Simulation summary

Within ωB97X-D3(BJ), the silyl-transfer reaction RuCl4 + Si2H6 → Ru(SiH3)Cl3 + SiH3Cl in the gas phase (remark: a ground state's spin is unsure) is found to have a Ru-Cl distance (reacting bond in the first reactant) of 2.16 Å, a Ru-Cl Mayer bond order (reacting bond in the first reactant) of 1.10 and a Hirshfeld charge on the Ru in the first reactant of 0.51 e. Within ωB97X-D3(BJ), gaseous RuCl (name: ruthenium monochloride) is found to have a Ru-Cl distance of 2.265 Å. gaseous RuCl2(CO)⁺ (quartet, cation of: carbonyldichlororuthenium) was studied in ωB97X-D3(BJ) (remark: a ground state's spin is unsure), where its Ru-Cl distance (center to ligand) equals 2.162 Å, its Ru-C distance equals 1.943 Å, its C-Ru-Cl angle equals 96 degrees and its Cl-Ru-Cl angle equals 169 degrees. the pre-reactive complex for gas-phase ligand exchange between RuCl2(CO)3 and BH3 to form RuHCl(CO)3 and BH2Cl (singlet) was studied in ωB97X-D3(BJ), where its Ru-Cl distance (bond that the reaction breaks) equals 2.36 Å, its Ru-Cl Mayer bond order (bond that the reaction breaks) equals 0.95, its B-H distance (bond that the reaction breaks) equals 1.29 Å, its B-H Mayer bond order (bond that the reaction breaks) equals 0.64, its Ru-H distance (bond that the reaction forms) equals 1.76 Å and its Ru-H Mayer bond order (bond that the reaction forms) equals 0.32. the gas-phase protolysis Ru(C2H5)Cp(CO)2 + HCl → Ru(C2H5)Cl(CO)2 + CpH was studied in ωB97X-D3(BJ), where its Ru-Cl distance (new bond in the first product) equals 2.32 Å, its Ru-Cl Mayer bond order (new bond in the first product) equals 0.84, its Hirshfeld charge on the Ru in the first product equals 0.35 e, its H-C distance (new bond in the second product) equals 1.11 Å and its H-C Mayer bond order (new bond in the second product) equals 0.92.